First-principles data

r2SCAN+rVV10 run on coherently strained Ti on Mo(110), θ = 2 ML finished: electronic work function (EWF) = 4.24 eV, shortest bond from the contact layer to a substrate Mo atom = 2.77 Å, surface-layer spin moment per atom, magnitude, from Hirshfeld analysis = 1.33 μB, d-band center of the topmost atomic layer (EF = 0) = 1.41 eV
r²SCAN run on titanium trialuminide (I4/mmm), freestanding 1.93 nm thick membrane with (001) surface orientation, made, D022 structure, 9 atomic layers, both faces Al-terminated (remark: this method missed its lab check on elements' work functions) finished: workfunction ϕ = 4.19 eV
r2SCAN+rVV10 run on coherently strained Fe on Rh(100), θ = 2 ML finished: electronic work function (EWF) = 4.33 eV, shortest bond from the contact layer to a substrate Rh atom = 2.59 Å, Bader charge per atom in the first layer = 0.27 e, surface-layer spin moment per atom, magnitude, from Hirshfeld analysis = 3.22 μB, d-band center of the topmost atomic layer (EF = 0) = -1.67 eV
r2SCAN+rVV10 run on bare Ru(0001) surface, inhibitor layer of phenol (bound by phenol → C6H5O* + ½ H2), 1.57 nm² slab cell, inhibitor loading 0.6 molecules/nm² finished: vacuum level relative to the Fermi level, E_vac − EF = 4.63 eV
rev-vdW-DF2 run on SiH3-covered Si-terminated NbSi2(10-12), simulation cell of 1.53 nm² in the surface plane (remark: at best metastable in rev-vdW-DF2) finished: work function at an adsorbate density of 9.8 nm⁻² = 4.81 eV, q_Bader per adsorbate (average, 9.8 nm⁻²) = -0.14 e
PBEsol on rescaled r2SCAN geometries run on MoSi2 (I4/mmm), free-standing 1.81 nm thick (110) film, 8 atomic layers, with 5.6 O atoms/nm² adsorbed in an ordered layer on the top face (remark: this method missed its lab check on elements' work functions) finished: WF (avg. of top and bottom faces) = 4.47 eV
rev-vdW-DF2 run on OH-covered Co/Si-terminated CoSi2(110), simulation cell of 1.21 nm² in the surface plane finished: work function at an adsorbate density of 0.8 nm⁻² = 4.80 eV, q_Bader per adsorbate (average, 0.8 nm⁻²) = -0.86 e, work function at an adsorbate density of 3.3 nm⁻² = 4.21 eV, q_Bader per adsorbate (average, 3.3 nm⁻²) = -0.81 e, work function at an adsorbate density of 8.2 nm⁻² = 3.80 eV, q_Bader per adsorbate (average, 8.2 nm⁻²) = -0.78 e
r2SCAN+rVV10 run on coherently strained Pt on Pd(100), θ = 1 ML (remark: the program warned about an electronic state; the slab's magnetism may be an artefact) finished: electronic work function (EWF) = 5.82 eV, shortest bond from the contact layer to a substrate Pd atom = 2.74 Å, Bader charge per atom in the first layer = -0.11 e, surface-layer spin moment per atom, magnitude, from Hirshfeld analysis = 0.43 μB, d-band center of the topmost atomic layer (EF = 0) = -2.12 eV
rev-vdW-DF2 run on Rh(211) surface with a layer of adsorbed MeCp ligands, simulation cell of 1.78 nm² in the surface plane finished: work function at an adsorbate density of 0.6 nm⁻² = 4.66 eV, q_Bader per adsorbate (average, 0.6 nm⁻²) = -0.10 e, work function at an adsorbate density of 1.1 nm⁻² = 4.29 eV, q_Bader per adsorbate (average, 1.1 nm⁻²) = -0.14 e, work function at an adsorbate density of 1.7 nm⁻² = 4.05 eV, q_Bader per adsorbate (average, 1.7 nm⁻²) = -0.20 e
r2SCAN+rVV10 run on coherently strained Ta on Ti(0001), θ = 1 ML (remark: the slab's magnetism may be an artefact) finished: electronic work function (EWF) = 5.14 eV, shortest bond from the contact layer to a substrate Ti atom = 2.73 Å, surface-layer spin moment per atom, magnitude, from Hirshfeld analysis = 0.00 μB, d-band center of the topmost atomic layer (EF = 0) = 1.23 eV
rev-vdW-DF2 run on an adlayer of atomic Si on Si-terminated TaSi2(10-12), 1.53 nm² cell finished: work function at an adsorbate density of 7.9 nm⁻² = 4.83 eV, q_Bader per adsorbate (average, 7.9 nm⁻²) = -0.08 e, work function at an adsorbate density of 13.8 nm⁻² = 4.75 eV, q_Bader per adsorbate (average, 13.8 nm⁻²) = -0.04 e
rev-vdW-DF2 run on NH on W(110), simulation cell of 1.14 nm² in the surface plane (remark: the surface itself rearranges; a forced packing, past saturation) finished: work function at an adsorbate density of 14.9 nm⁻² = 3.01 eV, q_Bader per adsorbate (average, 14.9 nm⁻²) = -0.93 e, work function at an adsorbate density of 15.8 nm⁻² = 3.62 eV, q_Bader per adsorbate (average, 15.8 nm⁻²) = -0.90 e
r²SCAN run on cobalt monosilicide (P213), freestanding 1.1 nm thick membrane with (100) surface orientation, made, 20-atomic-layer slab, Co/Si termination on both sides, each cut 0.87 Å above the adjacent Co/Si layer (remark: this method missed its lab check on elements' work functions; magnetic here, unlike the bulk, perhaps spuriously) finished: workfunction ϕ = 4.52 eV
PBEsol on rescaled r2SCAN geometries run on titanium aluminide (P4/mmm), isolated [110] nanowire with a diameter of 0.76 nm, made, indices of the four-atom cell, 8 atoms per repeat, as Al4Ti4 (remark: this method missed its lab check on elements' work functions) finished: workfunction ϕ = 4.11 eV
RPBE on rescaled r2SCAN geometries run on ruthenium aluminide (Pm-3m), freestanding 1.04 nm thick membrane with (100) surface orientation, made, ordered array of 5.6 oxygen adatoms per nm² on the upper face of 7 atomic layers ending in aluminum on both sides (remark: this method missed its lab check on elements' work functions) finished: WF (avg. of top and bottom faces) = 3.79 eV
r2SCAN+rVV10 run on pseudomorphic Mg on O-terminated TiN(111) (1 ML O at the next N positions), θ = 2 ML (remark: an idealized termination) finished: electronic work function (EWF) = 3.97 eV, shortest bond from the contact layer to a substrate O atom = 2.15 Å, surface-layer spin moment per atom, magnitude, from Hirshfeld analysis = 0.00 μB